Compound & Space group & Case & Theory & Remark & Ionization potential [eV] \\
\hline
cubic TlAt & Fm$\bar{3}$m, No. 225 & (001) slab, 3.5 Å film & HLE17 & - & 6.25 \\
tetragonal ordered InP$_{0.4}$As$_{0.6}$ & I$\bar{4}$m2, No. 119 & (100) slab, 4.2 Å film & HISS & - & 5.77 \\
ZrS2I2 & - & Cl substituting for I in a sheet, 1 in 12 & DFT-PBEsol & - & 6.05 \\
GeTe & - & Se dopant on a Te site in a sheet, 6.25% Se & DFT-HSE06 & doubtful & 5.82 \\
SrZnF4 & I41/a & (001) surface, 8.7 Å film & DFT-PBEsol & - & 8.03 \\
orthorhombic CsPO$_2$H$_2$ & Pnma, No. 62 & (100) slab, 12.7 Å film & v2-sregTM & - & 5.74 \\
monoclinic Sn$_4$GeS$_5$Se$_5$ & Cm, No. 8 & 2D form, 1 layer & r2SCAN+D3(BJ) & doubtful & 6.58 \\
orthorhombic BeZnS$_2$ & Pmn2$_1$, No. 31 & (100) slab, 10.8 Å film & rev-vdW-DF2+U & - & 6.55 \\
orthorhombic SnSTe & Imma, No. 74 & (110) slab, 11.1 Å film & SCAN+rVV10 & - & 5.69 \\
Cs2SeF4Cl2 & I4/m & (101) surface, 17.4 Å film & DFT-HSE06 & - & 6.69 \\
monoclinic CaBiO$_3$ & P2$_1$/c, No. 14 & (010) slab, 9.0 Å film & DFT-PBEsol & - & 5.55 \\
monoclinic TlCuBiCl$_6$ & C2, No. 5 & (100) slab, 3.5 Å film & DFT-HSE06 & - & 7.30 \\